r2SCAN gives ordered Cs0.25K0.25Rb0.5MgSb (I4mm) a reciprocal of the direction-averaged inverse hole effective mass of 0.547 mₑ, a highest phonon frequency at q = 0 for the cell used in the calculation of 266.0 cm⁻¹ and an enthalpy of mixing ΔH_mix from the P4mm end members CsRbMg2Sb2 and KRbMg2Sb2 of 1.778 meV per atom.

MACE-MPA-0+D3(BJ) (machine-learned potential) gives AlScGe2O7 (C2) (remark: without LO-TO splitting) a top zone-centre optical mode of 888 cm⁻¹.

TASK gives CsRbCa2Sb2 (P4mm) an average electron effective mass of 0.81 mₑ.

PET-OMat-S (machine-learned potential) predicts that InB3N4 (P-43m) has a V/N of 8 Å^3/atom.

HSE06+D3(BJ) predicts that ScBiO2I2 (P4mm) has a formation enthalpy of -2.0 eV atom⁻¹.

r2SCAN gives ordered Cs0.5K0.5Li2As0.5P0.5 (Pmm2) a V/N of 25 Å^3/atom.

r2SCAN predicts that ordered Hg0.4Zn0.6S0.4Te0.6 (R3m) ((10-10) plane strained biaxially by -1%) has a V/N of 27 Å^3/atom.

MACE-MPA-0 (machine-learned potential) predicts that YbCo2Ge2 (I4/mmm) has a V/N of 16 Å^3/atom.

PBEsol gives Ca2SiF8 (C2/m) a V/N of 12 Å^3/atom.

HSE06 gives CaAuZn2Si (I4mm) a N(E) within ~0.2 eV of E_F of 0.267 states/eV per atom, a Hill-averaged shear modulus G_H of 35.09 GPa, a modulus of elasticity (Hill average) of 91.34 GPa, a c11 of 139.5 GPa, a c12 of 22.04 GPa and a c13 of 60.56 GPa.

GW (G0W0@HSE06) gives ordered Sn0.25Si0.75 (R3m) ((0001) in-plane biaxial strain of +1.6%, no out-of-plane cell relaxation) a theoretical E_g^dir of 0.994 eV.

r2SCAN gives ZnWF6 (P312) (remark: doubtful: a missing or small moment may come from starting with too little spin, or none) a formation enthalpy of -2.4 eV atom⁻¹.

HSE06 gives La2PtSn3 (Imm2) a V/N of 28 Å^3/atom.

LDA gives Nb6Mo4CoRu (I4/mmm) (remark: doubtful: it includes the strain energy of another functional's geometry) a formation enthalpy of -0.1 eV atom⁻¹.

r2SCAN predicts that LaLuO3 (R-3) has a V/N of 16 Å^3/atom.

LDA gives SrAu2Sn (R-3m) a V/N of 24 Å^3/atom.